With ωB97M-V/SMD//B3LYP-D4, we obtain for the aqueous oxidation of the Si-Si bond of SiH(SiH3)F-SiH3 (a cluster model of silicon) by peracetic acid (3 further explicit waters, etchant at 1 mol/L, multistep oxidation) (remark: this method missed its lab check) a ΔG‡ component at 25 °C from the electronic energy in vacuum of 82.0 kJ/mol, a continuum solvation contribution to the Gibbs energy of activation at 25 °C of -60.3 kJ/mol, a ΔZPE term of the free-energy barrier ΔG‡ at 25 °C of 0.6 kJ/mol, a thermal enthalpy part of the Gibbs energy barrier at 25 °C of -0.9 kJ/mol and an entropy term (-TΔS) of the free energy barrier at 25 °C of 55.0 kJ/mol.

With ωB97M-V/SMD//B3LYP-D4, we obtain for the aqueous-phase reaction of F⁻ with SiF<sub>3</sub>-SiH<sub>3</sub> (Si cluster model) that breaks the Si-Si bond (with 3 extra explicit water molecules and 1 M etchant, via an associative route) (remark: this method missed its lab check) a ΔG‡ component at 25 °C from the electronic energy in vacuum of 126.2 kJ/mol, a continuum solvation contribution to the Gibbs energy of activation at 25 °C of -50.7 kJ/mol, a ΔZPE term of the free-energy barrier ΔG‡ at 25 °C of -4.7 kJ/mol, a thermal enthalpy part of the Gibbs energy barrier at 25 °C of -4.0 kJ/mol and an entropy term (-TΔS) of the free energy barrier at 25 °C of 7.7 kJ/mol.

With ωB97M-V/SMD//B3LYP-D4, we obtain for the aqueous SiF<sub>3</sub>-OSi(OH)F<sub>2</sub> + F⁻ reaction (Si–O cleavage, SiO<sub>2</sub> cluster model) (with 3 extra explicit water molecules and 1 M etchant, via an associative route) (remark: this method missed its lab check) a ΔG‡ component at 25 °C from the electronic energy in vacuum of 124.0 kJ/mol, a continuum solvation contribution to the Gibbs energy of activation at 25 °C of -93.1 kJ/mol, a ΔZPE term of the free-energy barrier ΔG‡ at 25 °C of 1.0 kJ/mol, a thermal enthalpy part of the Gibbs energy barrier at 25 °C of -3.5 kJ/mol and an entropy term (-TΔS) of the free energy barrier at 25 °C of 10.6 kJ/mol.

Calculations on aqueous acid attack by H<sub>3</sub>O⁺ on cluster-modeled SiGe (GeH<sub>2</sub>(SiH<sub>3</sub>)-SiH<sub>3</sub>) with hydrolytic Ge-Si bond rupture (3 additional explicit water molecules, 1 M etchant, direct pathway without adduct formation) with ωB97M-V/SMD//B3LYP-D4 (remark: this method missed its lab check; ωB97M-V's barriers for Ge and SiGe are far above those from measured etch rates) yield a ΔG‡ component at 25 °C from the electronic energy in vacuum of 135.1 kJ/mol, a continuum solvation contribution to the Gibbs energy of activation at 25 °C of 17.8 kJ/mol, a ΔZPE term of the free-energy barrier ΔG‡ at 25 °C of -2.3 kJ/mol, a thermal enthalpy part of the Gibbs energy barrier at 25 °C of -1.5 kJ/mol and an entropy term (-TΔS) of the free energy barrier at 25 °C of 55.8 kJ/mol.